optB88-vdW//rev-vdW-DF2 predicts that the dissociation of adsorbed SiI2N(CH3)2 to adsorbed N(CH3)2 and SiI2 on Si-terminated HfSi(210) (lattice constants b < c < a) (remark: the same calculation in rev-vdW-DF2 missed its lab check; only an estimate, as no saddle converged) has a transition-state energy relative to the adsorbed reactant of 0.31 eV.
PBEsol on rescaled r2SCAN geometries predicts that an excess sulfur atom in a-Ti35Al15N50 (avg. over cells, w/o ZPE) (remark: not checked against measurements; a site's energy may be too low, if the glass itself settled; a most stable site has a host atom moved to another place, and a lower one may have been missed; the glass itself settled at a site, which makes this unsure; a learned potential made the glass) has a ΔE_sol per atom from triplet S2(g) at the lowest-energy site of -2.91 eV.
r2SCAN gives Si incorporated on the Hf sublattice paired with Zr incorporated on the Hf sublattice (Si(Hf)–Zr(Hf)) in monoclinic hafnium(IV) oxide (charge -1, C1 symmetry, local vibrational mode: the highest of 2, mainly a stretch of O-Si) (remark: its lab check passed, but had no case like this) a Δω_harm (²⁸Si→³⁰Si at defect Si) of -4.1 cm⁻¹ and a ¹⁶O → ¹⁸O isotope shift of the harmonic frequency for an O atom 1.67 Å from the defect Si atom of -34.0 cm⁻¹.
r2SCAN+rVV10//rev-vdW-DF2 gives the reaction HCOOH* → HCOO* + H* on Ir(111) precovered with 1.9 hfac per nm² (1.61 nm² cell, hfac: hexafluoroacetylacetonate) (remark: the same calculation in rev-vdW-DF2 missed its lab check on clean surfaces' barriers) a transition-state energy relative to the adsorbed reactant of 0.50 eV and a reverse activation energy relative to the separately adsorbed products of 1.25 eV.
r2SCAN+rVV10 on r2SCAN geometries gives an extra Ti atom in amorphous Si3N4 (mean over cells' lowest sites) (remark: not checked against measurements; a learned potential made the glass; the guest binds to a flaw of the glass in some cells) a transition level ε(+1/0) measured from the VBM of 1.77 eV.
r2SCAN+rVV10 on r2SCAN geometries gives an extra W atom in phosphosilicate glass with one P to eight Si (ensemble mean over amorphous models, lowest-energy site in each) (remark: not checked against measurements; the glass is a bond-switching model) a transition level ε(+3/+2) measured from the VBM of 0.63 eV, a transition level ε(+2/+1) measured from the VBM of 1.09 eV and a transition level ε(+1/0) measured from the VBM of 1.95 eV.
ωB97X-D3(BJ) gives the transition state for conversion of SiHF2CH3 and HF into SiHF3 and CH4 by homogeneous vapor-phase protonolysis (on the singlet potential energy surface) an interatomic distance R(H-C) of the incipient bond of 1.32 angstrom and a MBO of the forming H–C bond of 0.44.
r2SCAN gives P incorporated on the As sublattice (P(As)) in cubic InAl3As4 (space group P-43m) (atomically ordered alloy) a Bader charge of the P atom in charge state 0 of -1.89 e.
HSE06 gives the In vacancy paired with F in an interstitial position (V(In)–F(i)) in cubic diindium trioxide (In site surrounded by 6 O atoms averaging 2.19 Å away, m_tot(q = 0) = 2 μB, m_tot(q = -1) = 1 μB) (remark: the same atoms are lower as another defect; one charge is never the lowest (negative U); such energies were too low in their lab check) an E_opt (vertical), electron photoionization to the conduction band from charge -1 of 1.94 eV.
transition-state theory with Eckart tunneling on ωB97M-V//ωB97X-D3(BJ) gives the reaction of Al(CH3)I2 with HI to form AlI3 and CH4 in the gas phase (remark: this method missed its lab check on rates) a log10 of the per-collision reaction probability at 100 °C in the high-pressure limit of -8.7, a log10 of the per-collision reaction probability at 200 °C in the high-pressure limit of -7.9, a log10 of the per-collision reaction probability at 300 °C in the high-pressure limit of -7.3 and a log10 of the per-collision reaction probability at 400 °C in the high-pressure limit of -6.9.
HSE06 predicts that Cl incorporated on the O sublattice paired with Ge incorporated on the Al sublattice (Cl(O)–Ge(Al)) in alpha-aluminum(III) oxide (charge +1, spin 1/2, about C1 symmetry, nucleus: Ge with 5 O at 1.83 to 2.21 Å and 1 Cl at 2.38 Å, part of the defect and with the most spin) (remark: this charge is never the stable one; the isotropic part lacks core polarization) has a smallest-magnitude principal value of the ⁷³Ge hyperfine tensor of -1513 MHz, an intermediate-magnitude principal value of the ⁷³Ge hyperfine tensor of -1514 MHz and a principal component of A(⁷³Ge) with the largest absolute value of -1520 MHz.
rev-vdW-DF2 predicts that the surface reaction SiH2I2* → SiHI2* + H* on silicon-terminated tetragonal MoSi2(112) precovered with 4.0 PF3/nm² (1.24 nm² surface supercell) (remark: this method missed its lab check on clean surfaces' barriers; the layer has a lower arrangement that the search missed; the surface itself rearranges; the layer rearranges into a lower form than its reference; the search may have missed a lower arrangement of the layer; the clean surface was searched harder than the layer; only an estimate, as no saddle converged) has a transition-state destabilisation relative to the clean surface, both energies referenced to the gas (positive = less stable) of 1.03 eV.
r2SCAN+rVV10 gives the reaction SiH4(g) → SiH3* + H* (dissociative adsorption) at two top atoms that face each other across a trough (bare Si and bare Si) on hydrogen-passivated silicon (110) surface outside the reaction site (surface cell area 1.25 nm²) a d(Si–Si) at the TS (bond formed) of 2.98 angstrom, a d(H–Si) at the TS (bond formed) of 2.18 angstrom, a d(Si–H) at the TS (bond cleaved) of 1.57 angstrom and a lower bound on the magnitude of the imaginary frequency at the transition state of 398 cm⁻¹.
PW6B95-D3(BJ)//ωB97X-D3(BJ) predicts that the gas-phase oxidative addition Ru(cod)(CO)2 + CH4 → RuH(CH3)(cod)(CO)2 (cod: 1,5-cyclooctadiene) (remark: the same calculation in ωB97M-V missed its lab check on activation energies) has a singlet TS enthalpy relative to isolated reactants (T = 298 K) of 75.8 kJ mol⁻¹.
HSE06 gives a single O vacancy in the near-interface region of an amorphous SiO2/(010)-oriented β-Ga2O3 structure (site with 3 Ga nearest neighbours, 0.9 Å into β-Ga2O3 from interface 1) (remark: one site in one model; a metastable level; this method missed its lab check) a vertical level above valence band of β-Ga2O3 (charge +1 to +2) of 1.26 eV, a structural relaxation energy after vertical charging, q = +1 to q = +2 of 1.83 eV and a mass-weighted structural difference between the equilibrium geometries in charge states +2 and +1 of 6.5 amu^½ Å.
r2SCAN+rVV10 predicts that a 2-atom Ni cluster on monolayer MoTe2 (remark: this method missed its lab check; reactions weren't searched for, so a lower one may exist) has an energy of a surface-bond-breaking form relative to the ground-state intact form of -1.11 eV.
r2SCAN+rVV10 gives a loss peak (mostly the O-H stretch of OH bonded to Ga and In) in the infrared difference spectrum (after less before, reacting groups only, field normal to the surface, 20 cm-1 line width) of the step O-H* + O-AlMe2* → (O)2AlMe* + CH4 (earlier: AlMe3 monomer binds at O-H and loses Me as CH4) on amorphous InGaZnO4 slab bearing 6.9 OH per square nanometer of surface (1.2 nm² supercell) (remark: not checked against measurements; one small patch, and a learned potential made the glass; noisy force constants; the product may have lower forms) an IR intensity loss per cell (equivalent single line of the same peak height) of 24 km/mol.
r2SCAN gives diffusion of interstitial B in cubic Nb (columbium) (space group Im-3m) (highest saddle point along the three-dimensional migration path, B with 4 Nb in its first coordination shell) a d_min(B-Nb) of 2.16 angstrom, a B offset from the nearest ideal Nb position of 1.86 angstrom and a site-to-site distance d for the B jump of 1.66 angstrom.
r2SCAN-D4/SMD//B3LYP-D4 predicts that the cleavage of the Si–Si bond in the Si cluster model SiH(SiH3)2-SiH3 by aqueous HF2⁻ (cluster-continuum, 1 added explicit waters, etchant at 1 M, addition–elimination via an adduct) (remark: this method missed its lab check; rough, as its top isn't a saddle; with so few waters the barrier may be far off) has a Gibbs energy of activation at 25 °C taken as the largest increase from the reactants or any preceding minimum of 121.8 kJ mol⁻¹ and a log10(k_Eyring/s⁻¹) per bond at 25 °C with 1 mol/L etchant of -8.6.
RPA@PBEsol//r2SCAN+rVV10 predicts that the reaction HCl(g) → HCl(surface, split or whole) on α-quartz SiO2(10-10) with 7.6 vicinal silanols per nm², after adsorbing 3.1 HCl per nm² (1.31 nm² cell) (remark: not checked against measurements) has a mean energy of reaction for building up this coverage from zero of -0.27 eV.
RPBE on r2SCAN geometries gives an extra Al atom in amorphous Ta2N (relaxed from the largest voids, mean over sites) (remark: not checked against measurements; a learned potential made the glass; the glass settled further at some sites; an estimate, as the glass settled further at some sites) a solution energy relative to bulk Al of 0.28 eV.
optB88-vdW//rev-vdW-DF2 predicts that the reaction CH3CH2I* → CH2CH2I* + H* on Ru(0001) precovered with 2.9 tmm per nm² (1.02 nm² cell, tmm: trimethylenemethane) (remark: not checked against measurements; an adsorbed state may be short-lived) has an energy change of the surface reaction, each species adsorbed on its own of 0.88 eV.
ωB97X-D3(BJ) predicts that the transition state of the gas-phase oxidative addition Ir(hfac)(CO)2 + HCl → IrH(hfac)Cl(CO)2 (singlet path; hfac: hexafluoroacetylacetonate) has a modulus of the imaginary frequency ω‡ of 741 cm⁻¹ and a Hirshfeld partial charge summed over the first reactant's atoms of 0.13 e.
HSE06 on r2SCAN geometries gives a Zn atom (bonded to 4 O at 1.97 to 2.10 Å) in amorphous In-Ga-Zn oxide (In:Ga:Zn = 4:1:1) (defect-free, quenched sample 6) (remark: such values missed their lab check; a learned potential made the glass) a C_Q(⁶⁷Zn) of 20.3 MHz.